Calculated properties

amorphous In-Ga-Zn oxide (In:Ga:Zn = 1:1:2), In atom (bonded to 6 O; 3.74 Å from the defect) at interstitial H (charge -1; as H on metal; nearest metals Zn at 1.6 Å, In at 1.9 Å, Ga at 2.5 Å, Ga at 3.0 Å and Ga at 3.4 Å) / DFT-r2SCAN (remark: not checked against measurements; a learned potential made the glass; usually not the lowest form at this charge; includes a lasting rearrangement of the glass; without the cell's charged background, about 0.2 eV higher per unit of positive charge; with the core hole its sign may differ) / ΔEB(In 1s, initial state) with respect to the pristine-film In average 0.09 eV / defect-induced initial-state shift in the In 1s binding energy of the same atom 0.11 eV
Ti [P63/mmc], free-standing 0.76 nm thick (10-10) film, 6 atomic layers, both faces Ti-terminated and cut 0.85 Å above the next layer, 300 K, current along [0001] / DFT-r2SCAN (remark: not checked against measurements; a lower magnetic state may have been missed; the relaxation wasn't fully converged; magnetic here, unlike the bulk, perhaps spuriously; functionals differ widely on its moments) / width-normalised ballistic conductance for a chemical potential shift of -0.2 eV 4.45 G₀/nm / width-normalised ballistic conductance for a chemical potential shift of -0.1 eV 4.22 G₀/nm / width-normalised ballistic conductance for a chemical potential shift of +0.1 eV 5.68 G₀/nm / width-normalised ballistic conductance for a chemical potential shift of +0.2 eV 7.10 G₀/nm
CH₂CCHNH adsorbed on Al/Cu-terminated θ-CuAl₂(101) / rev-vdW-DF2 / nearest-neighbour C_ads–Al_surf distance 2.02 Å / nearest-neighbour C_ads–Cu_surf distance 2.03 Å / nearest-neighbour N_ads–Al_surf distance 1.88 Å / maximum C-H bond length within the adsorbate 1.11 Å / largest C-C bond length inside the adsorbate 1.52 Å / internal C-N bond length of the adsorbate 1.35 Å
hexagonal WC [P6̄m2, no. 187], WC-type structure, under a constant hydrostatic tension of 2 GPa, in tension along [0001], other stresses relaxed, stress and strain counted from the hydrostatic state / DFT-r2SCAN / transverse strain perpendicular to the loading direction and to [21̄1̄0] at 1% tensile strain -0.2 % / transverse strain perpendicular to the loading direction and to [21̄1̄0] at 2.5% tensile strain -0.4 % / transverse strain perpendicular to the loading direction and to [21̄1̄0] at 5% tensile strain -0.8 % / transverse strain perpendicular to the loading direction and to [21̄1̄0] at 7.5% tensile strain -1.1 % / transverse strain perpendicular to the loading direction and to [21̄1̄0] at 10% tensile strain -1.5 %
platinum at the Σ5 (210)[001] symmetric tilt grain boundary in bcc molybdenum, one solute atom per 0.89 nm² / DFT-r2SCAN (remark: only its sign was checked against measurements; the fracture surfaces are metastable) / Δ(2γ_int) per solute atom in the Rice-Wang model, solute at its most stable site on either fracture surface (negative = embrittling) -0.69 eV / segregation-induced change in ideal work of fracture per unit area, solute at its most stable site on either fracture surface -0.12 J/m2
vacancy-compensated Sr-doped Pca2₁ Hf₀.₅Zr₀.₅O₂, Sr on 3.12% of cation sites and vacancies on 1.56% of O sites, (001) film at 0% biaxial strain, one quasi-random Zr16Hf15SrO63 cell, lowest unconstrained path found for polarization reversal in 32 formula units / DFT-r2SCAN (remark: not checked against measurements) / ferroelectric switching barrier 35.5 meV per formula unit
hexagonal La₂O₃, Co_La defect, charge -2, spin 1, about C1 symmetry, nucleus: La with 7 O at 2.36 to 2.74 Å and 1 Co at 3.08 Å, 3.08 Å from the atom with the most spin / r2SCAN on HSE06 geometries (remark: hardly checked against measurements for such a metal; the isotropic part lacks core polarization) / isotropic part of the ¹³⁹La hyperfine tensor -3.65 MHz / anisotropic ¹³⁹La hyperfine coupling constant b (A∥ = a + 2b) -0.47 MHz
monoclinic Sn₄Ni₃ [C2/m, no. 12] / DFT-r2SCAN (remark: not checked against measurements) / λ 0.265 / transport electron–phonon coupling strength λtr^xx, x along a 0.274 / b-axis (yy) transport e-ph coupling constant λtr 0.273 / zz element of the transport electron-phonon coupling tensor λtr 0.278 / ω_log 14.2 meV